With r2SCAN+rVV10, we obtain for the reaction Al-O + HF → Al-F + H-O of one molecule with one Al-O bond in amorphous Al2O3 (at one 1.74 Å bond picked as typical, with the attacked Al bonded to 4 O, and the leaving O to 3 Al at angles of 114° and 116° to the bond, in the product) (remark: a learned potential made the glass; other bonds change too; the molecule splits at another bond first; the attacked bond doesn't fully break) a net atomic charge on the attacked Al (Bader) of 2.51 e, a Bader charge on the leaving O atom of -1.52 e, a q_Bader(F of the molecule) of -0.88 e and an AIM charge on the hydrogen atom being transferred of 0.63 e.